{"formula": "amorphous SiO₂ with 4.1×10¹⁴ OH/cm²", "case": "reaction Ru(tmm)(CO)3 → Ru(tmm)(CO)2* + CO (Ru(tmm)(CO)3 = tricarbonyl(trimethylenemethane)ruthenium) at a full inhibitor layer of acetic acid (bound by AcOH + OH* → C2H3O2* + H2O; 3.4 per nm²), in-plane cell area 1.45 nm², pressure of the gas 10 Pa", "xc": "transition-state theory on optB88-vdW//r2SCAN+rVV10", "remark": "not checked against measurements; from a constrained structure, not a true saddle; one patch of a glass that a learned potential made; the constraint may raise the top; the slab has a lower form; with estimated vibrations", "log10 of the net turnover frequency in s⁻¹ at 150 °C, neglecting competing reactions": -16.6, "log10 of the net turnover frequency in s⁻¹ at 250 °C, neglecting competing reactions": -13.7, "log10 of the net turnover frequency in s⁻¹ at 350 °C, neglecting competing reactions": -11.8}
{"formula": "amorphous Si₃N₄ with surface densities of 4.3 NH₂ and 4.3 NH per nm²", "case": "reaction [C5H7O2]* + Mo(cht)(CO)3 → [C5H7O2]Mo(cht)(CO)2* + CO (Mo(cht)(CO)3 = tricarbonyl(cycloheptatriene)molybdenum) at a full inhibitor layer of acetylacetone (enol) (bound by Hacac + NH2* → C5H7O2* + NH3; 3.4 per nm²), in-plane cell area 1.16 nm², pressure of the gas 10 Pa", "xc": "transition-state theory on ωB97M-V//r2SCAN+rVV10", "remark": "not checked against measurements; an unconfirmed saddle; its edge-sharing tetrahedra may be unusually reactive; one patch of a glass that a learned potential made; the slab has a lower form; with estimated vibrations", "log10 of the net turnover frequency in s⁻¹ at 150 °C, neglecting competing reactions": -11.6, "log10 of the net turnover frequency in s⁻¹ at 250 °C, neglecting competing reactions": -9.6, "log10 of the net turnover frequency in s⁻¹ at 350 °C, neglecting competing reactions": -8.2}